## wurtzite GaAs [P63mc], (10-10) surface, 6.9 Å film
RPBE+D3 results
ionization potential: 4.80 eV
experiment: GaAs (phase not stated): ionisation energy = 5.47 eV (photothreshold)

## CdI2-type platinum diselenide, 2D slab, 4-layer stack
PBE results
remark: doubtful
density of states within about 0.2 eV of the Fermi level: 0.189 states/eV per atom

## hafnium germanate [Pmn2_1, No. 31]
MACE-MPA-0 (machine-learned potential) results
energy of formation: -2.64 eV per atom

## Ti2CGe MAX phase
r2SCAN results
density of states within about 0.4 eV of the Fermi level: 0.400 states/eV per atom

## In2AlSb3 [I-4m2, No. 119], (100) surface, 6.9 Å thick
PBE results
surface energy: 0.43 J/m²

## GeSi2N4 [Cc], neutral N-on-Ge antisite, 28-atom cell
PBEsol results
net spin moment of the cell: 1 μB
largest spin moment on one atom: 0.318 μB

## HfZrC2 [P4/mmm]
LDA results
volume: 12.2 Å³ per atom

## Si3C [Imm2, No. 44], B_Si defect (site 3 of 3), 1/24 substitution
r2SCAN results
substitution energy: 0.89 eV

## B2 CoAl [Pm-3m]
LDA results
volume: 10.9 Å³ per atom

## cupric oxide [P4_2/mmc, No. 131], (101) surface, 5.1 Å thick
PBE results
work function: 5.56 eV
experiment: CuO (tenorite, C2/c): work function = 5.3 eV

## tetragonal copper(I) sulfide, (001) surface, 7.8 Å thick
PET-OMAD-S (machine-learned potential) results
surface energy: 0.60 J/m²

## ordered ZnS0.4Se0.2Te0.4 [Imm2, No. 44]
PET-OMat-S+D3(BJ) (machine-learned potential) results
lowest optical phonon at the zone centre (negative if imaginary): 41.71 cm⁻¹

## GeCN2O [Cc, No. 9]
PBEsol results
mean electron mass: 0.76 electron masses

## Cd3SSeTe [P3m1, No. 156], (11-20) surface, 8.7 Å thick
PBE results
ionization potential: 5.54 eV

## GaVC2 [P3m1, No. 156], Ge_Ga defect (4-fold site), 1/8 substitution
PW91 results
remark: doubtful: it includes the strain energy of another functional's geometry
substitution energy: -0.45 eV

## In2Ga2SbP3 [R3m]
PBE results
theoretical band gap: 0.00 eV